Formula, Symmetry, Functional, Result
orthorhombic CsErHgS3, Cmcm, r²SCAN+rVV10, electron effective mass 0.39 mₑ
trigonal Cu2GdO4Y, P-3m1, DFT-r2SCAN, ⟨V_Bader⟩(Gd) 14.8 Å³; ⟨V_Bader⟩(Y) 12.9 Å³; ⟨V_Bader⟩(Cu) 19.7 Å³; ⟨V_Bader⟩(O) 14.6 Å³
Y5Sb4Te, Immm, r²SCAN+rVV10, elastic modulus c44 28.6 GPa; elastic modulus c55 71.5 GPa; elastic modulus c66 28.8 GPa
monoclinic AgCl6CsRu, C2, r²SCAN+rVV10, E_f -1.10 eV/atom